{"compound": "Ba2LaRuO6", "space_group": "R-3, rhombohedral", "method": "MACE-MPA-0 (machine-learned potential)", "energy difference ΔE with respect to the P-1 phase [meV/atom]": -0.03}
{"compound": "Al2SiO5", "space_group": "Cmcm, orthorhombic", "method": "MACE-MPA-0 (machine-learned potential)", "energy difference ΔE with respect to the P-1 phase [meV/atom]": 84.51}